{"formula": "Pd5B2", "sg": "C2/c", "case": "(100) surface", "xc": "r2SCAN", "specific surface energy [J m⁻²]": 1.57}
{"formula": "alpha-MnMoO4-type CrVO4", "sg": "C2/m", "case": "(110) surface", "xc": "r2SCAN+U+rVV10", "specific surface energy [J m⁻²]": 0.83}
{"formula": "Ba2Nb2O7", "sg": "No. 12", "case": "neutral vacancy on the O sublattice (V_O), O-rich growth conditions", "xc": "r2SCAN", "E_f [eV]": 5.82}
{"formula": "thortveitite-type Y2Si2O7", "case": "(111) surface plane", "xc": "r2SCAN", "specific surface energy [J m⁻²]": 1.34}
{"formula": "CsSbO3", "sg": "No. 148", "xc": "r2SCAN+rVV10", "shear modulus [GPa]": 28, "E [GPa]": 71}
{"formula": "InB3O6", "sg": "No. 5", "xc": "DD-r2SCANH with spin-orbit coupling", "bandgap difference (lowest direct − fundamental, DD-r2SCANH) [eV]": 0.35}
{"formula": "Al2CS", "sg": "No. 122", "case": "(102) surface plane", "xc": "r2SCAN", "specific surface energy [J m⁻²]": 1.66}
{"formula": "FeBi2", "sg": "No. 140", "case": "(100) surface plane", "xc": "r2SCAN", "work function φ [eV]": 4.25}
{"formula": "Dy3GaO6", "sg": "No. 36", "xc": "a search for hops corrected in HSE06 (with a learned potential, which alone relaxed some or all structures)", "copper interstitial migration energy along the most favorable pathway (HSE06) [eV]": 0.709}
{"formula": "CdTi3N2", "sg": "No. 194", "case": "(10-12) surface plane", "xc": "r2SCAN", "specific surface energy [J m⁻²]": 1.86}
{"formula": "Mg8Sc15AlO32", "sg": "R-3m", "xc": "PBE0", "formation energy per atom [eV per atom]": -3.42}
{"formula": "Zr3WN6", "sg": "Iba2", "xc": "HSE06", "theoretical smallest direct gap [eV]": 2.38, "theoretical SOC-corrected band gap [eV]": 2.35}